When Ni6CuAl in P4/mmm, #123 is calculated with r²SCAN, the mean interband ε2 from 800 to 2500 nm is 50.
We ran r2SCAN+rVV10 on CsAg2RuBr8 in P-1, #2 and found that its field gradient Vzz (Ru) is -6.00 ×10²¹ V/m², its field gradient's asymmetry (Ru) is 0.56, its quadrupole coupling size (Ru) is 66.8 MHz and its highest NQR line (Ru) is 19.0 MHz.
We ran r²SCAN on YMg3Ag in P21/m and found that its permittivity at 633 nm (ε1) is -9.7 and its permittivity at 633 nm (ε2) is 18.
We ran HSE on Na3Sr(O2)4 in Fmmm, #69 and found that its sizes of the largest moments within atomic spheres (O) is 0.30 μB.